r2SCAN predicts that the (110) face of Cs2ThH2S4 (space group P-1) (9.8 Å thick layer) has a valence band maximum below the vacuum level of 4.8 eV. r2SCAN+rVV10 gives Br substituting for Cl in a sheet of TlOCl (1 in 8) (remark: doubtful) a valence band maximum below the vacuum level of 7.7 eV. PBEsol predicts that the (010) face of double perovskite Sr2YSbO6 (11.7 Å thick layer) has a valence band maximum below the vacuum level of 5.7 eV. N12-SX gives a freestanding sheet of MoTe2 a valence band maximum below the vacuum level of 5.0 eV. HISS predicts that the (11-20) face of Cs2LiIrBr6 (space group P-3m1) (14.9 Å thick layer) has a valence band maximum below the vacuum level of 6.7 eV. HSE06 predicts that the (010) face of TbSeO3Cl (space group Pnma) (7.0 Å thick layer) has a valence band maximum below the vacuum level of 8.1 eV. SG4 predicts that a freestanding sheet of NbS2F2 (space group P-1) (1-layer) has a valence band maximum below the vacuum level of 5.4 eV. r2SCAN gives the (010) face of InSb2Se (space group P-1) (20.9 Å thick layer) a valence band maximum below the vacuum level of 4.9 eV. WC predicts that the (100) face of ordered GaP0.2As0.8 (space group I-4m2) (7.9 Å thick layer) has a valence band maximum below the vacuum level of 5.0 eV. PBEsol gives the (11-20) face of RbLi2SbBr6 (space group R-3) (10.3 Å thick layer) a valence band maximum below the vacuum level of 6.5 eV. LDA gives a freestanding sheet of Hf3PtSe8 (space group C2/m) (2L) a valence band maximum below the vacuum level of 5.5 eV. HSE06 gives the (010) face of ordered Cd0.5Hg0.5S0.25Te0.75 (space group Cm) (6.7 Å thick layer) a valence band maximum below the vacuum level of 5.7 eV.